First-principles data

| Compound | System | Functional | Remark | Hopping barrier to a neighbouring vacant W site [eV] |
|---|---|---|---|---|
| substitutional Ge on the W site in amorphous Ru46W28N26 | mean across local environments, one per site | r2SCAN | not checked against measurements; a learned potential made the glass; some hops end in hardly any well; only 2 sites gave a value; sites were chosen for an easy hop of the host's atom | 0.55 |